Computed values

Hg3Cd3S4Te2 (#156) by MACE-MPA-0 (machine-learned potential) => ΔHf -0.35 eV atom⁻¹
Mg2EuGe2 (#139) by PET-OMat-S (machine-learned potential) => ΔHf -0.48 eV atom⁻¹